Simulation summary

1. sapphire (Al$_2$O$_3$), Zr$_{Al}$-Zr$_{Al}$ complex, ground-state configuration in each charge state: DD-r²SCAN (remark: the spin is unsure; its two charges lie on unlike sites or axes; not checked against measurements) (0/-1) charge transition level above the VBM 7.83 eV, pressure coefficient of ε(0/-1) − E$_V$ 21 meV/GPa, d(E$_C$ − E$_T$)/dp, 0/-1 level 29 meV/GPa
2. monoclinic HfO$_2$, C$_{O}$-Sn$_{Hf}$ complex, at the O site with 3 Hf neighbors (average distance 2.08 Å), spin moment 0 μB in the +2 charge state and 1 μB in the +1 charge state, with the +1 charge state in a metastable structure: DD-r²SCAN (remark: it has rearranged away from the named sites; one charge is never the lowest (negative U)) (+2/+1) charge transition level above the VBM 5.18 eV, (+2/+1) charge transition level below the CBM 1.40 eV